First-principles data

We ran r2SCAN with HSE06 band edges on the PdCu/SiGe (100) metal-semiconductor junction (remark: this method failed its lab check) and found that its barrier height ΦBn is 0.70 eV and its barrier height ΦBp is 0.33 eV.

We ran dielectric-dependent PBE0 on amorphous Al0.5B0.5O0.33N0.78 on Si (remark: a learned potential made the glass; this method failed its lab check) and found that its computed forbidden gap width of the dielectric is 5.270 eV.

When Pm-3m TiTc (100)/P212121 arsenic pentoxide (100) is calculated with r2SCAN+rVV10 with HSE06 band edges (remark: this method failed a lab check: a barrier's change between two metals on one substrate), the barrier height ΦBn is 0.03 eV and the barrier height ΦBp is 3.76 eV.

When R-3m MgAl2Se4(0001) on Pmc21 AlInN2(110) [wurtzite (10-10)] is calculated with r2SCAN+rVV10, the work per unit area to separate the interface into two free surfaces is 0.37 J/m^2, the shortest interfacial contact distance is 3.23 angstrom and the interface dipole is -0.35 eV.

We ran r2SCAN+rVV10 with HSE06 band edges on P63/mmc molybdenum diselenide (0001) on Fm-3m mercuric fluoride (111) and found that its VBO (film relative to the substrate) is 2.01 eV and its CBO (film relative to the substrate) is 0.93 eV.

We ran r2SCAN with hybrid band edges on amorphous Mg2Pr2O5 on GaN (remark: a learned potential made the glass; this method failed a lab check: barrier for electrons; 4f levels left out) and found that its conduction-edge offset (insulator relative to the semiconductor) is 1.213 eV.

We ran HSE06+SOC on the In0.1875Al0.8125As0.8125P0.1875/gallium arsenide heterojunction (substrate: GaAs(001)) and found that its CBO (second layer relative to the first layer) is -0.117 eV, its VBO (first layer relative to the second layer) is -0.478 eV, its computed bandgap of the first layer is 1.899 eV and its computed bandgap of the second layer is 1.304 eV.

When Zr3Si2 on Si(001), with segregated W is calculated with r2SCAN with HSE06 band edges (remark: this method failed its lab check), the barrier height ΦBn is 0.17 eV and the barrier height ΦBp is 0.95 eV.